DFT results

When neutral V$_{Si}$ (site 1 of 3) in NbSi$_{3}$C$_{4}$ [P3m1, No. 156] (supercell of 32 atoms) is calculated with DFT (r2SCAN), the average outward relaxation of the first-neighbor shell around the defect is 0.247 Å and the largest displacement of a host atom is 0.301 Å.

We ran DFT-PBEsol on neutral Ga$_{P}$ (next to 1 Ga and 3 In) in indium gallium phosphide In$_{2}$GaP$_{3}$ [P3m1, No. 156] (supercell of 24 atoms) and found that its average outward relaxation of the first-neighbor shell around the defect is 0.065 Å and its largest displacement of a host atom is 0.132 Å.

When a neutral O vacancy (site 2 of 3) in Ta2O5 [Cmmm] (28-atom cell) is calculated with DFT-PBE, the average outward relaxation of the first-neighbor shell around the defect is -0.018 Å and the largest displacement of a host atom is 0.125 Å.

We ran DFT-PBEsol on neutral V$_{Si}$ (next to 1 Mo, 3 Nb, 5 Si and 1 W) in niobium tungsten molybdenum silicide NbWMoSi$_{6}$ [Fmm2, No. 42] (supercell of 27 atoms) and found that its average outward relaxation of the first-neighbor shell around the defect is 0.010 Å and its largest displacement of a host atom is 0.072 Å.

When a neutral Te vacancy in CuTe2 [Pa-3] (24-atom cell) is calculated with DFT-PBE, the average outward relaxation of the first-neighbor shell around the defect is 0.160 Å and the largest displacement of a host atom is 0.182 Å.

We ran DFT-PBEsol on a neutral Ti-on-Mg antisite in MgB2TiO6 [R-3] (40-atom cell) and found that its average outward relaxation of the first-neighbor shell around the defect is -0.071 Å and its largest displacement of a host atom is 0.078 Å.

When neutral V$_{B}$ (site 1 of 6) in niobium rhenium boride NbReB$_{4}$ [P$\bar{6}$m2, No. 187] (supercell of 48 atoms) is calculated with DFT (LDA), the average outward relaxation of the first-neighbor shell around the defect is 0.086 Å and the largest displacement of a host atom is 0.104 Å.

When neutral V$_{Fe}$ in bcc Fe (supercell of 32 atoms) is calculated with DFT-PBEsol, the average outward relaxation of the first-neighbor shell around the defect is -0.063 Å and the largest displacement of a host atom is 0.063 Å.

When a neutral C vacancy in Si5C3 [P-43m] (32-atom cell) is calculated with DFT (r2SCAN), the average outward relaxation of the first-neighbor shell around the defect is 0.055 Å and the largest displacement of a host atom is 0.398 Å.

We ran PBE+D3(BJ) on neutral V$_{Re}$ in ReMoS$_{3}$Se [P3m1, No. 156] (supercell of 24 atoms) and found that its average outward relaxation of the first-neighbor shell around the defect is -0.101 Å and its largest displacement of a host atom is 0.160 Å.

We ran DFT-PBE on neutral V$_{Si}$ (site 2 of 3) in ordered Ge$_{0.375}$Si$_{0.625}$ [C2/c, No. 15] (supercell of 32 atoms) and found that its average outward relaxation of the first-neighbor shell around the defect is -0.166 Å and its largest displacement of a host atom is 0.277 Å.

We ran DFT-PBEsol on neutral V$_{Sb}$ in gray antimony (Sb) (supercell of 32 atoms) and found that its average outward relaxation of the first-neighbor shell around the defect is -0.054 Å and its largest displacement of a host atom is 0.197 Å.

We ran DFT (r2SCAN) on neutral V$_{P}$ (site 2 of 5) in Ga$_{6}$P$_{5}$As [P3m1, No. 156] (supercell of 36 atoms) and found that its average outward relaxation of the first-neighbor shell around the defect is -0.178 Å and its largest displacement of a host atom is 0.254 Å.

We ran PBE+D3(BJ) on neutral V$_{Mo}$ (site 1 of 4) in MoSSe [P3m1, No. 156] (supercell of 36 atoms) and found that its average outward relaxation of the first-neighbor shell around the defect is 0.008 Å and its largest displacement of a host atom is 0.189 Å.

We ran DFT (r2SCAN) on neutral V$_{Cd}$ (next to 4 S) in HgCd$_{5}$S$_{5}$Se [P31m, No. 157] (supercell of 36 atoms) and found that its average outward relaxation of the first-neighbor shell around the defect is -0.060 Å and its largest displacement of a host atom is 0.113 Å.

When a neutral Al vacancy in Ga5AlN6 [P3m1] (48-atom cell) is calculated with DFT-PBEsol, the average outward relaxation of the first-neighbor shell around the defect is 0.235 Å and the largest displacement of a host atom is 0.253 Å.